{"formula": "Ga₄Al₃As₇", "sg": "C2, #5", "case": "C2 order with 48% unlike pairs", "xc": "SevenNet-0+D3(BJ) (machine-learned potential)", "energy relative to the C2 ordering with 62% unlike pairs [meV/atom]": 2.843}